formula  space group  case  theory  remark  result
Pd$_2$Te$_2$SeS  -  boron at the selenium position in a sheet, 1 in 4  DFT-r2SCAN  doubtful  work function 6.26 eV
Cs$_5$H$_4$Br  No. 12  -  DFT-HSE06  -  formation energy -0.52 eV/atom
TaNb$_2$Ge$_2$  No. 127  (100) surface, 10.2 Å film  r2SCAN+SOC  doubtful: it includes the strain energy of another functional's geometry  surface energy 2.20 J/m2
Sc4PtNi3  R-3m  (11-20) surface, 6.7 Å film  DFT-HSE06  -  work function 3.61 eV
MgV2ZrO6  R3  -  r2SCAN+rVV10  -  largest spin moment on one atom 1.647 μB
CoPtSn$_8$  No. 21  -  DFT-r2SCAN  -  density 8.710 g/cm³; mean distance to the nearest neighbour 2.696 Å; lattice constant a 6.350 Å; lattice constant b 11.45 Å; lattice constant c 6.311 Å; mean distance from Pt to its 8 nearest neighbours 2.805 Å
CuAlSTe  I212121  Ge substituting for Al, 1 in 8  DFT (LDA)  doubtful: it includes the strain energy of another functional's geometry  substitution energy 1.95 eV
LaPtAs  No. 194  aluminum at the platinum position, 1 in 8  DFT-r2SCAN  -  density of states within about 0.4 eV of the Fermi level 0.462 states/eV per atom
GaAl4As4Sb  Cm  -  DFT-HSE06  -  volume 24.1 Å³/atom
WNi2  Immm  (110) surface, 10.6 Å film  v2-sregTM  -  work function 5.12 eV
Co$_3$Si$_3$Ge  No. 8  -  SevenNet-0 (machine-learned potential)  -  formation energy -0.43 eV/atom
RbICl  No. 2  (100) surface, 13.7 Å film  DFT-HSE06  -  electron affinity 3.08 eV
NaMn$_3$O$_6$  No. 12  phosphorus at the oxygen position (site 1 of 2), 1 in 18  DFT-r2SCAN  -  lattice constant a 4.968 Å; lattice constant b 8.568 Å; lattice constant c 6.238 Å; mean distance from the doped site to its 3 nearest neighbours 2.299 Å; change in volume per atom 4.344 %
Sc$_2$Cu$_4$Al$_5$Ga  No. 65  -  DFT-HSE06  -  formation energy -0.37 eV/atom
Y$_4$C$_5$  No. 55  -  OFR2  -  density of states within about 0.4 eV of the Fermi level 0.364 states/eV per atom
C15 TaV$_2$  -  calcium at the tantalum position, 1 in 8  DFT-r2SCAN  -  density of states within about 0.4 eV of the Fermi level 1.292 states/eV per atom